Simulation summary

r2SCAN gives Sc at the Σ5 (001) twist grain boundary in bcc Mo (one solute atom per 0.99 nm²) (remark: only its sign was checked against measurements) an effect of solute on work of separation, per solute atom, Rice-Wang (positive = cohesion-enhancing, negative = embrittling), without solute rearrangement to other surface sites of -1.01 eV and a W_sep(segregated) − W_sep(clean), as-cleaved solute position of -0.16 J/m².
r2SCAN predicts that Al segregated at the Σ5 (210)[001] symmetric tilt grain boundary in bcc W (one solute per 0.90 nm² of boundary area) (remark: only its sign was checked against measurements) has a free-surface minus interface segregation energy per solute atom (Rice-Wang, negative = embrittling), with the most stable site on either fracture surface of -1.12 eV and a change in ideal work of separation per area, solute in its most stable free-surface site on either side of -0.20 J/m².
RPBE predicts that Mg at the Σ13 (431)[-111] symmetric tilt grain boundary in fcc Cu (one solute per 0.98 nm² of boundary area) (remark: only its sign in r2SCAN was checked against measurements) has a free-surface minus interface segregation energy per solute atom (Rice-Wang, negative = embrittling), with the most stable site on either fracture surface of 0.12 eV.